Calculated properties

ZrGeAs [P4/nmm, tetragonal]
functional: r²SCAN
formation energy: -0.81 eV/atom

WBO₄ [I4₁/amd, tetragonal], start: HSE06
functional: G0W0 from HSE06
G₀W₀(HSE06) fundamental gap: 2.21 eV
smallest direct QP gap between same-spin bands from one-shot GW on HSE06: 2.97 eV
exchange splitting of the conduction band minimum from G0W0 on top of HSE06: 0.00 eV
VBM exchange splitting ΔEex (G₀W₀/HSE06): 0.00 eV

WSe₂ [P6̄m2, hexagonal]
functional: r²SCAN+rVV10
shear modulus of elasticity: 35 GPa
Young's modulus (Y): 86 GPa
experimental value: WSe2 (P63/mmc): Young's modulus 258.6 GPa (monolayer)

Ge3P7Se3 [P21]
functional: r²SCAN+rVV10
incompressibility: 30 GPa

HgIn₂Se₂ [P6̄m2, hexagonal]
functional: r²SCAN
computed band-gap energy: 1.11 eV

KScSi [P4/nmm]
functional: HSE06
computed direct gap Eg^dir: 1.31 eV

Zr₂CoNiGeSb [P2₁/m, monoclinic], (100) surface
functional: r²SCAN
γ_surf: 1.68 J/m²

Li₃Cu₃Ta₂Te₈ [R3m, rhombohedral]
functional: r²SCAN
shear modulus of elasticity: 11 GPa
Young's modulus (Y): 27 GPa